Task: estimate the HSE06 hybrid DFT result for manganese-doped wurtzite ZnO (4.17% of cation sites) (unstressed single-domain crystal, disorder represented by a single Zn$_{46}$Mn$_{2}$O$_{48}$ quasirandom cell) (remark: the same calculation in r2SCAN+rVV10 missed its lab check).
Answer: piezoelectric strain coefficient d$_{33}$ 10.2 pm/V, piezoelectric strain coefficient d$_{31}$ -5.0 pm/V, piezoelectric strain coefficient d$_{15}$ -10.3 pm/V and d33,f piezo coefficient of a clamped thin film (c-axis direction) 5.39 pm/V

Task: estimate the r2SCAN meta-GGA result for Au migration by the vacancy mechanism in MoN [Pnma] (on Mo's site, paired with a vacancy of Mo, axes b < c < a) (remark: a structure wasn't relaxed in its final electronic state).
Answer: Bader charge on Au at the saddle point 0.38 e, local magnetic moment on Au in the transition state 0.03 Bohr magnetons, saddle-point relaxation volume 4.2 Å³, shortest Au–N separation in the transition-state geometry 2.19 Å and shortest Au–Mo separation in the transition-state geometry 2.64 Å

Task: estimate the r2SCAN meta-GGA result for polar orthorhombic ZrO$_{2}$ (space group Pca2_1) with 6.25% of the cations replaced by Zn and 6.25% by Mo (fully relaxed, one Zr$_{28}$Zn$_{2}$Mo$_{2}$O$_{64}$ SQS, uniform switching through the tetragonal P4_2/nmc structure) (remark: not checked against measurements; the tetragonal structure is distorted).
Answer: energy of the switched state relative to the initial state, with the dopant sites unchanged -2.0 meV per formula unit and P$_{sp}$ (half the switching charge along c) 48.1 μC/cm²

Q: What does ωB97M-V without VV10//ωB97X-D3(BJ) give for gaseous Sc(NMe2)2(OH) (name: bis(dimethylamido)(hydroxo)scandium) (remark: not checked against measurements)?
A: The isotropic static electronic polarizability is 16.8 Å³.

Task: estimate the LAK on r2SCAN geometries result for an O atom (bonded to 1 In, 1 Ga and 1 Zn; 2.81 Å from the defect) at an O vacancy holding one H (charge -1; as H on metal; the missing O was bonded to 1 Ga and 2 Zn; nearest metals Zn at 1.4 Å, Ga at 1.8 Å, Zn at 2.0 Å, Zn at 3.4 Å and In at 3.6 Å) in amorphous In-Ga-Zn oxide (In:Ga:Zn = 1:1:4) (remark: such values missed their lab check; a learned potential made the glass; it may ionize in a larger cell; metals trap two of the electrons, and in HSE06 such forms are almost never as stable as charge +1).
Answer: nuclear quadrupole coupling constant C_Q of ¹⁷O 4.87 MHz

Q: What does DD-PBE0 on HSE06 geometries give for a complex of a Ca-on-Hf substitution and a W-on-Hf substitution in monoclinic HfO$_{2}$ (charge -1, spin 1/2, about C1 symmetry, nucleus: O with 1 W at 2.14 Å and 3 Hf at 2.16 to 2.26 Å, 2.14 Å from the atom with the most spin)?
A: The ¹⁷O isotropic hyperfine coupling constant is -0.76 MHz, the electron–nuclear dipolar coupling constant T for ¹⁷O (A∥ = A$_{iso}$ + 2T) is -3.77 MHz, the nuclear quadrupole coupling constant of ¹⁷O is -2.13 MHz and the spin density integrated over the atom's Voronoi cell is 0.030 electrons.

Q: What does RPBE give for Th interface diffusion at the Ir(111) ∥ TaN(0001) CSL interface (WC-type TaN, Ta termination) (domain-matched at 16:13 surface unit cells, 13.9° twist, TaN carrying strains of 2.7% and 2.7%) (remark: the same calculation in r2SCAN missed its lab check; an idealized interface)?
A: The migration energy of the substitutional thorium–iridium vacancy complex along [$\bar{1}$01] is 2.43 eV and the migration energy of the substitutional thorium–iridium vacancy complex along [1$\bar{2}$1] is 2.43 eV.

Q: What does optB88-vdW on rev-vdW-DF2 geometries give for an ordered monolayer of the phosphonic acid C18H39O3P (R-PO(OH)2 → RPO3H* + H*, R = octadecyl, H* on a surface anion) on bare RuO2(110) (remark: not checked against measurements; r2SCAN+rVV10's magnetism here may be an artefact; a small difference, which magnifies errors; at one density or more, not every molecule is bonded to the surface; at one density or more, protons moved, so the layer isn't quite the equation's product; at one density or more, without spin, though the layer may be magnetic; at one density or more, a proton has passed between the heads, so the equation gives their average form)?
A: The reaction energy ΔE$_{r}$ per molecule inserted into the monolayer (from 3.40 to 5.10 molecules/nm², negative if downhill) is -3.2 eV.

Q: What does r2SCAN meta-GGA give for tetragonal AlTi [P4/mmm] (L1₀ lattice, sheared in the [1$\bar{1}$0] direction on the (110) plane, remaining stresses relaxed) (remark: run without spin, though a magnetic state lies lower at the highest stress)?
A: The strain energy at 1.4% shear strain is 0.5 meV atom⁻¹, the strain energy at 3.5% shear strain is 3.0 meV atom⁻¹, the strain energy at 7% shear strain is 11.2 meV atom⁻¹, the strain energy at 10.5% shear strain is 24.6 meV atom⁻¹, the strain energy at 14% shear strain is 43.4 meV atom⁻¹ and the strain energy at 17.5% shear strain is 67.0 meV atom⁻¹.

Q: What does HSE06 on r2SCAN+rVV10 geometries give for polar Pca2₁ Hf$_{0.5}$Zr$_{0.5}$O$_{2}$ containing Ba on 3.12% of cation sites together with compensating O-site vacancies on 1.56% of O sites (epitaxially strained to the (111) plane of the polar phase at -2% biaxial strain, in its own lowest-energy orientation, single Zr$_{16}$Hf$_{15}$BaO$_{63}$ SQS) (remark: not checked against measurements)?
A: The ΔE$_{HOMO}$ relative to the polar Pca2_1 film, aligned at the anions is 0.00 eV and the E$_{CBM}$ − E$_{CBM}$(polar Pca21 film), aligned at the anions is 0.00 eV.

Q: What does rev-vdW-DF2 give for Hf(NH3)Cp2 adsorbed on Hf/N-terminated HfN(100) (remark: this method missed its lab check; some starts fell apart, so it may be short-lived)?
A: The energy of formation from Hf(s), CH$_{4}$(g), NH$_{3}$(g) and H$_{2}$(g) is 8.24 eV.

Task: estimate the r2SCAN ΔSCF on r2SCAN+rVV10 geometries result for an F atom (bonded to C; F-C 1.39 Å; one of 3 alike) of intact adsorbed hexafluorobutadiene on clean β-Si$_{3}$N$_{4}$(0001) surface (adsorption density 0.67 nm⁻²) (remark: not checked against measurements; the surface is metastable, as it has a lower form; at best metastable, as a reacted form is lower).
Answer: core-level F 1s binding-energy shift relative to F bonded to C in gaseous C$_{4}$F$_{6}$, a mean over 3 such atoms -2.31 eV, initial-state F 1s core-level shift vs. F bonded to C in gas-phase C$_{4}$F$_{6}$, averaged over 3 such atoms -0.90 eV and final-state (screening) contribution to the F 1s binding-energy shift relative to F bonded to C in gaseous C$_{4}$F$_{6}$, averaged over 3 such atoms -1.41 eV